DFT results

monoclinic ordered Hg0.5Zn0.5Se (space group Cm, #8), holes in the valence band by r2SCAN + SOC (remark: The undoped crystal's own electrons and holes change the coefficient by 10 μV/K or more up to 10¹⁸ per cm³ at 600 K and up to 10¹⁹ at 900 K, and the second set's often at heavier doping and lower temperature too. Those values, of which some even have their sign reversed, hang on the gap, and on giving electrons and holes the same relaxation time. r2SCAN usually makes a gap too narrow. HSE06 gives these bands a gap of 0.84 eV) => maximum S²σ/τ at 300 K 6.7 ×10¹⁰ W/(m K² s), maximum S²σ/τ at 600 K 23 ×10¹⁰ W/(m K² s), maximum S²σ/τ at 900 K 42 ×10¹⁰ W/(m K² s)
tetragonal CsMnF4 (cesium manganese fluoride) (space group P4/n, #85) by r2SCAN+U => rms thermal displacement of Cs atoms parallel to c at 298 K 0.167 Å, 298 K rms displacement ⟨u_⊥c²⟩^(1/2) of cesium atoms 0.131 Å, rms thermal displacement of Mn atoms parallel to c at 298 K 0.096 Å, 298 K rms displacement ⟨u_⊥c²⟩^(1/2) of manganese atoms 0.088 Å, rms thermal displacement of F atoms parallel to c at 298 K 0.145 Å, 298 K rms displacement ⟨u_⊥c²⟩^(1/2) of fluorine atoms 0.147 Å